DFT results

With r2SCAN+rVV10, we obtain for Pm-3n Nb3Te(110) on C2/c Ta2O5(100) a shortest nearest-neighbor distance across the interface of 2.12 Å and an interface dipole of -0.907 eV.